nickel selenide in No. 131, +3% uniaxial strain along [001] by r2SCAN (remark: doubtful: the average over energy may be far from the value at the Fermi level itself, and can even change the other way) => DOS within ~0.2 eV of EF 0.548 states/eV per atom
ZrTaNbSi6 in No. 3 by r2SCAN => DOS within ~0.2 eV of EF 0.210 states/eV per atom
TiO in P63/mmc by PBEsol (remark: doubtful) => DOS within ~0.2 eV of EF 0.182 states/eV per atom
MnRhNiGe in No. 216 by revTPSS => DOS within ~0.2 eV of EF 0.772 states/eV per atom, average Fermi velocity 3.661 10⁵ m/s, near-EF spin polarization -34.67 %, maximum site-projected spin moment 3.498 μ_B
Pd6GeSi2 in No. 189, +1.5% uniaxial strain along [11-20], other dimensions held by LDA => DOS within ~0.2 eV of EF 0.233 states/eV per atom
KRuMnAs2 in No. 119 by PBE => DOS within ~0.2 eV of EF 0.473 states/eV per atom, near-EF spin polarization -48.23 %, maximum site-projected spin moment 2.612 μ_B
tetrataenite (NiFe), +0.75% uniaxial strain along [001] by revPBE => DOS within ~0.2 eV of EF 0.627 states/eV per atom, average Fermi velocity 4.614 10⁵ m/s, near-EF spin polarization -44.43 %, maximum site-projected spin moment 2.663 μ_B [experiment: unstrained Fe0.5Ni0.5 (alloy, Fm-3m): ordered moment = 2.6 μB (for Fe, neutron diffraction and magnetometry)]
fluorite-type ScH2 in Fm-3m, +3% biaxial strain in the (001) plane, other dimensions held by TPSS => DOS within ~0.2 eV of EF 0.246 states/eV per atom, average Fermi velocity 5.503 10⁵ m/s
LiPdSi2 in Cmcm by PBE => DOS within ~0.2 eV of EF 0.401 states/eV per atom
MgPb in No. 194 by r2SCAN => DOS within ~0.2 eV of EF 0.499 states/eV per atom, average Fermi velocity 8.392 10⁵ m/s
L10 CoPd by r2SCAN => DOS within ~0.2 eV of EF 0.805 states/eV per atom, average Fermi velocity 4.086 10⁵ m/s, near-EF spin polarization -68.69 %, maximum site-projected spin moment 2.207 μ_B [experiment: CoPd (phase not stated): ordered moment = 2 μB (for Co, neutron diffraction)]
Co2PdNi in No. 47 by r2SCAN+rVV10 => DOS within ~0.2 eV of EF 0.864 states/eV per atom, average Fermi velocity 3.311 10⁵ m/s, near-EF spin polarization -69.28 %, maximum site-projected spin moment 2.050 μ_B
TaNb2N3 in No. 8 by optB88-vdW => DOS within ~0.2 eV of EF 0.086 states/eV per atom
Cd3NiS4 in Amm2 by PBEsol => DOS within ~0.2 eV of EF 0.431 states/eV per atom, near-EF spin polarization -56.13 %, maximum site-projected spin moment 1.191 μ_B
W2MoCrN4 in No. 164, +0.75% uniaxial strain along [11-20] by WC (remark: doubtful) => DOS within ~0.2 eV of EF 0.454 states/eV per atom
VSe2 in P-3m1 by PBE+D3(BJ) => DOS within ~0.2 eV of EF 0.709 states/eV per atom, average Fermi velocity 3.229 10⁵ m/s, near-EF spin polarization 0.29 %